[LAK on r2SCAN geometries] In-Ga-O in the amorphous phase (In:Ga at. ratio 3:1), In atom (bonded to 5 O; 3.50 Å from the defect) at an O vacancy (charge 0; the missing O was bonded to 3 In and 1 Ga; nearest metals Ga at 1.6 Å, In at 2.0 Å, In at 2.3 Å, In at 2.7 Å and Ga at 3.4 Å) (remark: such values missed their lab check, which had only other elements; a learned potential made the glass; it may ionize in a larger cell): ¹¹⁵In NQCC (C_Q) = 176 MHz
[HSE06 on r2SCAN geometries] amorphous indium gallium zinc oxide with an atomic ratio of In:Ga:Zn = 1:4:1, In atom (bonded to 6 O; 3.99 Å from the defect) at interstitial H (charge -1; as a hydroxyl; nearest metals Ga at 2.4 Å, Ga at 2.5 Å, In at 2.5 Å, Ga at 3.3 Å and Ga at 3.5 Å) (remark: such values missed their lab check, which had only other elements; a learned potential made the glass; the structure isn't a minimum in HSE06; metals trap two of the electrons, and in HSE06 such forms are almost never as stable as charge +1; includes a lasting rearrangement of the glass; the sign means little, as η is near 1): ¹¹⁵In NQCC (C_Q) = 112 MHz
[DFT-r2SCAN] amorphous In-Zn oxide (In:Zn = 1:2), In atom (bonded to 6 O at 2.17 to 2.34 Å), defect-free, quenched sample 7 (remark: such values missed their lab check, which had only other elements; a learned potential made the glass): ¹¹⁵In NQCC (C_Q) = 103 MHz, asymmetry η_Q of the quadrupole coupling tensor = 0.56
[HSE06 on r2SCAN geometries] amorphous In-Ga-Zn oxide (In:Ga:Zn = 5:1:6), In atom (bonded to 6 O at 2.03 to 2.52 Å), defect-free, quenched sample 7 (remark: such values missed their lab check, which had only other elements; a learned potential made the glass): ¹¹⁵In NQCC (C_Q) = 231 MHz
[DFT-r2SCAN] In-Ga-O in the amorphous phase (In:Ga at. ratio 2:1), In atom (bonded to 6 O; 3.49 Å from the defect) at an O vacancy holding one H (charge -1; as H on metal; the missing O was bonded to 4 In; nearest metals In at 2.1 Å, In at 2.2 Å, In at 2.3 Å, In at 2.4 Å and Ga at 2.7 Å) (remark: such values missed their lab check, which had only other elements; a learned potential made the glass; it may ionize in a larger cell; metals trap two of the electrons, and in HSE06 such forms are almost never as stable as charge +1; the sign means little, as η is near 1): ¹¹⁵In NQCC (C_Q) = -94 MHz, asymmetry η_Q of the quadrupole coupling tensor = 0.97
[HSE06 on r2SCAN geometries] amorphous indium gallium zinc oxide with an atomic ratio of In:Ga:Zn = 1:1:2, In atom (with a share of the trapped electrons; neighbours O at 2.11, 2.14, 2.29 and 2.30 Å; nearest metal Ga at 2.67 Å; 1.62 Å from the defect) at an O vacancy (charge 0; the missing O was bonded to 1 In, 1 Ga and 2 Zn; nearest metals Ga at 1.6 Å, In at 1.6 Å, Zn at 2.7 Å, Zn at 2.9 Å and Ga at 3.1 Å) (remark: such values missed their lab check, which had only other elements; a learned potential made the glass): ¹¹⁵In NQCC (C_Q) = 194 MHz, asymmetry η_Q of the quadrupole coupling tensor = 0.53
[HSE06 on r2SCAN geometries] amorphous In-Ga oxide (In:Ga = 1:2), In atom (bonded to 5 O; 3.60 Å from the defect) at an O vacancy holding one H (charge +1; as H on metal; the missing O was bonded to 3 Ga; nearest metals Ga at 1.7 Å, Ga at 1.9 Å, Ga at 2.2 Å, In at 3.2 Å and Ga at 3.7 Å) (remark: such values missed their lab check, which had only other elements; a learned potential made the glass; includes a lasting rearrangement of the glass): ¹¹⁵In NQCC (C_Q) = 323 MHz
[HSE06 on r2SCAN geometries] In-Ga-O in the amorphous phase (In:Ga at. ratio 1:1), In atom (bonded to 5 O; 3.00 Å from the defect) at an O vacancy holding two H (charge +2; as one H on metal and a hydroxyl; the missing O was bonded to 2 In and 1 Ga; nearest metals Ga at 1.8 Å, In at 2.3 Å, In at 2.9 Å, In at 3.7 Å and Ga at 3.7 Å) (remark: such values missed their lab check, which had only other elements; a learned potential made the glass): ¹¹⁵In NQCC (C_Q) = -199 MHz
[LAK on r2SCAN geometries] amorphous indium gallium zinc oxide with an atomic ratio of In:Ga:Zn = 1:3:2, In atom (bonded to 6 O; 3.57 Å from the defect) at an O vacancy (charge +2; the missing O was bonded to 2 Ga and 1 Zn; nearest metals Ga at 1.9 Å, Zn at 2.1 Å, Ga at 2.6 Å, Ga at 3.2 Å and Zn at 3.3 Å) (remark: such values missed their lab check, which had only other elements; a learned potential made the glass): ¹¹⁵In NQCC (C_Q) = 153 MHz
[LAK on r2SCAN geometries] amorphous indium gallium zinc oxide with an atomic ratio of In:Ga:Zn = 10:1:1, In atom (bonded to 6 O; to 5 O without the defect; 3.37 Å from the defect) at an O vacancy holding one H (charge +1; as H on metal; the missing O was bonded to 4 In; nearest metals In at 2.0 Å, In at 2.5 Å, In at 2.6 Å, In at 3.4 Å and In at 4.2 Å) (remark: such values missed their lab check, which had only other elements; a learned potential made the glass): ¹¹⁵In NQCC (C_Q) = -231 MHz
[DFT-r2SCAN] amorphous In2O3, In atom (bonded to 5 O at 2.12 to 2.18 Å) (the higher in coupling of 2 such), defect-free, quenched sample 7 (remark: such values missed their lab check, which had only other elements; a learned potential made the glass): ¹¹⁵In NQCC (C_Q) = 383 MHz, asymmetry η_Q of the quadrupole coupling tensor = 0.03
[DFT-r2SCAN] In-Zn-O in the amorphous phase (In:Zn at. ratio 5:1), In atom (bonded to 5 O at 2.08 to 2.24 Å), quenched sample no. 5, free of defects (remark: such values missed their lab check, which had only other elements; a learned potential made the glass): ¹¹⁵In NQCC (C_Q) = 200 MHz, asymmetry η_Q of the quadrupole coupling tensor = 0.83